Calculated properties

Compound; System; Method; Remark; Net Bader charge on the adsorbate [e]; Work function change on adsorption [eV]; Highest harmonic wavenumber of the adsorbate [cm-1]
Mo((CH3)3CN)2Cl2 adsorbed on Mo(110) precovered with 11.4 Si per nm²; periodic surface cell of 1.75 square nanometres; rev-vdW-DF2; "the surface itself rearranges; an adsorbed state may be short-lived"; -2.14; -0.58; 3049
AlCl3 on Al-terminated RuAl(100) with 11.2 preadsorbed CO per nm²; periodic surface cell of 1.07 square nanometres; rev-vdW-DF2; it may split as it lands; 0.04; 0.25; 595
Al(CH3)2 adsorption on NiAl(110) terminated by both Al and Ni, bearing 3.0 preadsorbed ethylcyclopentadienyl ligands per nm²; periodic surface cell of 1.64 square nanometres; rev-vdW-DF2; -; 0.44; 0.19; 3038